{"formula": "CsCl-type RuSi", "sg": "Pm-3m", "measured": "RuSi (phase not stated): formation enthalpy -0.347 eV/atom (298 K)", "xc": "r²SCAN", "ΔH_f [eV/atom]": -0.63}
{"formula": "TaNbO5", "sg": "#6", "xc": "PET-OMat-S (machine-learned potential)", "average volume per atom [A^3/atom]": 14.3}
{"formula": "W3S5Se", "case": "ultrathin sheet, uniaxial strain of +2.25% parallel to the shortest primitive vector, no Poisson relaxation", "xc": "PET-OMAD-S (machine-learned potential)", "elastic strain energy [meV per atom]": 5.903, "uniaxial stress (tension positive) [N/m]": 2.933}
{"formula": "Co3Al2GeO8", "sg": "#44", "case": "-2.25% uniaxial strain parallel to [100]", "xc": "GGA-PBEsol", "remark": "doubtful", "density of states within about 0.4 eV of the Fermi energy [states/eV per atom]": 0.422, "spin polarisation near the Fermi level [%]": -0.17}
{"formula": "hafnium titanate (HfTiO4)", "sg": "#115", "xc": "PET-OMat-S (machine-learned potential)", "average volume per atom [A^3/atom]": 10.7}
{"formula": "Co3PdB2", "sg": "#42", "xc": "PET-OMat-S (machine-learned potential)", "lowest Γ-point phonon frequency excluding acoustic modes (imaginary reported as negative) [cm⁻¹]": -59.54}
{"formula": "LaYV2O6", "sg": "P4/mmm", "xc": "GGA-PBE", "remark": "not the ground state", "density [g cm⁻³]": 6.136, "average nearest-neighbor distance ⟨d_NN⟩ [Å]": 2.079, "cell parameter a [Å]": 3.873, "lattice constant c [Å]": 7.681, "⟨d⟩ from the Y site to its 12 NNs [Å]": 2.698}
{"formula": "HfTiMoN3", "sg": "#156", "case": "-4.5% equibiaxial strain in (11-20), other strain components zero", "xc": "GGA-PBEsol", "remark": "doubtful", "elastic strain energy [meV per atom]": 104.1}